| Formula | Space group | Theory | V/N [A^3/atom] |
|---|---|---|---|
| Ba2InBSe5 | Pmc21 | r2SCAN | 30 |